DFT results

Compound, Symmetry, Theory, Remark, E_f [eV/atom]
ScPdGaAl4, P4/mmm, PET-MAD-S 1.6 (machine-learned potential), -, -0.54
Rb2K3NaF6, No. 5, LDA, doubtful: it includes the strain energy of another functional's geometry, -2.79
Sn6S2SeTe3, No. 12, mBEEF, doubtful: it includes the strain energy of another functional's geometry, -0.25
Na3TaS4, No. 215, r²SCAN, -, -1.30